According to PBE0, LiAgSr2As2 (lithium silver strontium arsenide) [P-4m2] (remark: doubtful: it includes the strain energy of another functional's geometry) has an alloy formation enthalpy from the P4/nmm parent compounds LiSrAs and AgSrAs of -13.92 meV per atom.